UOCl₄ (I4/m) | r2SCAN+rVV10 shifted to the HSE06 gap | direct-transition absorption onset at α = 1 × 10⁴ cm⁻¹ 3.14 eV | calculated absorption onset energy minus bandgap 0.29 eV | direct-transition absorption onset at α = 10 × 10⁴ cm⁻¹ 3.40 eV | α at 589 nm (direct transitions only) 0.00 per μm | ideal solar cell efficiency for a 0.5 μm thick absorber with direct absorption only 2.3 %
LiBe2AlS4 (I-42m) | r2SCAN shifted to the HSE06 gap | direct-transition absorption onset at α = 1 × 10⁴ cm⁻¹ 4.92 eV | calculated absorption onset energy minus bandgap 0.70 eV | direct-transition absorption onset at α = 10 × 10⁴ cm⁻¹ 5.98 eV | α at 589 nm (direct transitions only) 0.00 per μm | ideal solar cell efficiency for a 0.5 μm thick absorber with direct absorption only 0.0 %
CsV(C₂O₄)₂·6H₂O (C2/m) | r2SCAN+U+rVV10 shifted to the HSE06 gap | direct-transition absorption onset at α = 1 × 10⁴ cm⁻¹ 4.61 eV | calculated absorption onset energy minus bandgap 0.82 eV | direct-transition absorption onset at α = 10 × 10⁴ cm⁻¹ 4.74 eV | α at 589 nm (direct transitions only) 0.00 per μm | ideal solar cell efficiency for a 0.5 μm thick absorber with direct absorption only 0.0 %
HgNa₄I₄ (I4/m) | r2SCAN shifted to the HSE06 gap + SOC | direct-transition absorption onset at α = 1 × 10⁴ cm⁻¹ 4.18 eV | calculated absorption onset energy minus bandgap 0.01 eV | direct-transition absorption onset at α = 10 × 10⁴ cm⁻¹ 4.28 eV | α at 589 nm (direct transitions only) 0.00 per μm | ideal solar cell efficiency for a 0.5 μm thick absorber with direct absorption only 0.0 %